Calculated properties

Task: estimate the HISS result for Rh3AsP (I212121) (+2.4% biaxial strain in the (100) plane).
Answer: mean atomic volume 14.5 Å³/atom

Q: What does DFT (PBEsol) give for Ru4Al3In9 (P1)?
A: The lowest zone-center optical phonon frequency (negative if imaginary) is 45.24 cm⁻¹.